Ta<sub>2</sub>W<sub>4</sub>C<sub>3</sub>N<sub>3</sub> (P3m1, #156)
functional: HSE06 hybrid DFT
lowest optical phonon at the zone centre (negative if imaginary): 72.66 cm⁻¹

YAlSi2 (P-3m1)
functional: GGA-PBEsol
lowest optical phonon at the zone centre (negative if imaginary): 97.81 cm⁻¹

Ba<sub>2</sub>ScNbO<sub>6</sub> (Amm2, #38), -4.5% biaxial strain in the (010) plane, other dimensions held
functional: GGA-PBEsol
lowest optical phonon at the zone centre (negative if imaginary): 96.68 cm⁻¹

HfPt<sub>2</sub>S<sub>6</sub> (C2/m, #12)
functional: MACE-MPA-0+D3(BJ) (machine-learned potential)
lowest optical phonon at the zone centre (negative if imaginary): 36.18 cm⁻¹

C<sub>4</sub>H<sub>10</sub>F<sub>4</sub>GeS<sub>2</sub> (P2<sub>1</sub>/c, #14), at 6 GPa
functional: SevenNet-0+D3(BJ) (machine-learned potential)
lowest optical phonon at the zone centre (negative if imaginary): 26.10 cm⁻¹

Cs<sub>3</sub>RbBr<sub>4</sub> (Im-3m, #229)
functional: rev-vdW-DF2
lowest optical phonon at the zone centre (negative if imaginary): 35.08 cm⁻¹

Li<sub>2</sub>BaCrO<sub>4</sub> (I-42m, #121)
functional: SevenNet-l3i5 (machine-learned potential)
lowest optical phonon at the zone centre (negative if imaginary): 118.8 cm⁻¹

LaAlSe<sub>3</sub> (Pm-3m, #221)
functional: GGA-PBEsol
lowest optical phonon at the zone centre (negative if imaginary): -75.68 cm⁻¹